First-principles data

| Formula | Space group | System | Theory | Remark | Result |
|---|---|---|---|---|---|
| 4H-SiC | P63mc | interstitial Fe, net spin 0 μB at charge +2 and 1 μB at charge +1, in a metastable form at charge +1 | HISS | a lower electronic state was found; such barriers missed their lab check, and real ones can be far lower | Marcus capture barrier (electron capture at charge +2) 1.82 eV; classical capture barrier from the configuration-coordinate curves (hole capture at charge +1) 0.44 eV; Marcus capture barrier (hole capture at charge +1) 0.47 eV |
| hydroxylated monoclinic HfO2(-111), with 2.3 terminal OH and 2.3 bridging OH per nm² | - | reaction O-H* + SiMe3(OEt) → O-SiMe3* + EtOH (first ligand exchange), 1.31 nm² cell | RPBE//r2SCAN+rVV10 | r2SCAN+rVV10 missed its lab check on barriers; a higher saddle may lie on the way; other bonds change too | activation barrier (from an intermediate) 0.56 eV; transition-state energy (relative to the separated reactants) 1.27 eV; reverse barrier (from an intermediate) 0.68 eV; overall barrier (largest rise from any state to a later one, desorption included) 1.38 eV |
| molybdenum cluster containing 6 atoms, supported on tantalum(110) | - | most stable 3D or vertical isomer | r2SCAN+rVV10 | - | shortest Mo-Mo distance within the cluster 2.31 Å; shortest distance to a surface Ta atom 2.45 Å; net Bader charge on the cluster -1.73 e; net Hirshfeld spin moment on the cluster 0.0 μB; adhesion energy against the free cluster frozen in this shape (positive if bound) 21.03 eV |
| gaseous RuO(OH)2 | - | name: dihydroxooxoruthenium | B2GP-PLYP-D3(BJ)//ωB97X-D3(BJ) | not checked against measurements; a ground state's spin is unsure | vertical electron affinity 1.86 eV; adiabatic electron affinity 2.06 eV |
| the gas-phase dissociation MoS3 → MoS2 + S | - | - | B2GP-PLYP-D3(BJ)//ωB97X-D3(BJ) | not checked against measurements; spin-contaminated | bond dissociation energy at 0 K 4.79 eV |
| Σ65 (740)[001] symmetric tilt grain boundary in diamond-cubic Si | - | - | r²SCAN | not checked against measurements | work of separation to the crystal's plain, relaxed faces 2.63 J/m²; work of cleaving the perfect crystal on the boundary's planes 3.29 J/m² |
| gaseous ZrCl2Br⁺ | - | cation of: bromodichlorozirconium | ωB97M-V//ωB97X-D3(BJ) | - | ground-state spin multiplicity 1 |
| MoI<sub>4</sub> adsorbed on the (110) facet of tetragonal-phase MoSi<sub>2</sub> terminated by molybdenum and silicon | - | - | RPBE//rev-vdW-DF2 | the same calculation in rev-vdW-DF2 missed its lab check on binding energies | harmonic free energy of adsorption at 10 Pa (200 °C) -2.28 eV; harmonic free energy of adsorption at 10 Pa (300 °C) -1.98 eV; harmonic free energy of adsorption at 10 Pa (400 °C) -1.67 eV |
| pristine (100) surface of TiN | - | MoF6 adsorbed on a full inhibitor layer of 3-hexyne (bound by hexyne → C6H9* + ½ H2; 2.8 per nm²), less one molecule per cell,, 1.78 nm² supercell, gas pressure 10 Pa | transition-state theory on r2SCAN+rVV10 | not checked against measurements; its electronic state is in doubt; with estimated vibrations | log10 of the equilibrium fractional coverage by the intact molecule, ignoring reactions (400 °C) 0.0 |
| Al-terminated C2/m CuAl(001) with 8.2 O atoms per nm², deposited at random and annealed | - | mean of 2 samples, cut with its top layer 0.22 Å above the next (Al) layer, termination variant 1, 146 Å² surface cell, cell with β = 125° | PBEsol + Boltzmann transport | the same calculation in r2SCAN missed its lab check on pure metals; the bare face reconstructs in this cell | diffuseness 1 - p of electron scattering (share of drift momentum lost, 0 if specular) 0.818; added resistivity times thickness per surface of a thick film (averaged over current directions) 18.97 μΩ cm nm; added resistivity times thickness per surface of a thick film (current along [010]) 15.17 μΩ cm nm; added resistivity times thickness per surface of a thick film (current along [100]) 22.77 μΩ cm nm |
| gaseous P(NMe2) | - | name: (dimethylamido)phosphorus | CCSD(T)//ωB97X-D3(BJ) | not checked against measurements; spin-contaminated | vertical ionization energy 6.88 eV; adiabatic ionization energy 6.83 eV; vertical electron affinity 0.44 eV; adiabatic electron affinity 0.63 eV |
| RuH<sub>2</sub>(PF<sub>3</sub>)<sub>4</sub>/Si<sub>3</sub>H<sub>8</sub> thermal ALD process for RuSi on Ru/Si-terminated RuSi(110) (CsCl structure) | - | doses: 10 Pa for 2 s then 100 Pa for 10 s, with 5 s purges | a mean-field microkinetic model on optB88-vdW//rev-vdW-DF2 (worse than guessing on published processes) | this model missed its lab check; growth from the precursor alone may be false; no growth of RuSi, with solid SiP favoured; that may be false, as this functional puts deposition too far uphill | net Ru growth per cycle (100 °C) 0.0089 atoms/nm²; net Si growth per cycle (100 °C) 0.013 atoms/nm² |
| pristine am-InGaZnO<sub>4</sub> surface | - | surface In atom (bonded to 4 O, and to I of the adsorbate; 1.1 Å below the adsorbate-free surface's top heavy atom) beside intact adsorbed SiH2I2, adsorbate coverage of 0.86 per nm² | PBEsol ΔSCF on r2SCAN+rVV10 geometries | its lab check passed, but had no case like this; one small patch, and a learned potential made the glass; its calibration, in a metal, may not carry over; at best metastable, as a reacted form is lower | core-level In 3d5/2 binding energy (from the vacuum level of the adsorbate-free surface, calibrated to one measured line) 449.89 eV |
| clean platinum (111) surface | - | inhibitor layer of aniline (bound by aniline → aniline*), A = 1.67 nm², θ = 0.6 molecules nm⁻² | transition-state theory on optB88-vdW//r2SCAN+rVV10 | r2SCAN+rVV10 missed its lab check on layers' densities and losses | log10 of the rate constant of molecular desorption in s⁻¹ (150 °C) -5.8; log10 of the rate constant of molecular desorption in s⁻¹ (250 °C) -0.9; log10 of the rate constant of molecular desorption in s⁻¹ (350 °C) 2.4; log10 of the rate constant of molecular desorption in s⁻¹ (450 °C) 4.7 |
| calcium monosilicide | No. 63 | V<sub>Ca</sub> | RPBE + dilute-defect thermodynamics | the same calculation in r2SCAN missed its lab check on diffusion in compounds | effective (Arrhenius) formation energy at 300 °C (stoichiometric crystal) 1.23 eV; effective (Arrhenius) formation energy at 300 °C (0.2 at.% excess Ca) 2.46 eV; effective (Arrhenius) formation energy at 300 °C (0.2 at.% excess Si) 0.24 eV |
| single nickel adatom on the bare NiSi(010) surface indexed in the Pnma setting with b as the smallest lattice parameter | - | - | transition-state theory on r2SCAN+rVV10 | this method missed its lab check on barriers; the thin slab distorts; the surface is metastable, as it has a lower form | rate per path of hopping in the easiest direction (25 °C) 1.7e-09 s⁻¹; rate per path of hopping in the easiest direction (100 °C) 3.7e-05 s⁻¹; rate per path of hopping in the easiest direction (250 °C) 3.2 s⁻¹; rate per path of hopping in the easiest direction (400 °C) 1700 s⁻¹ |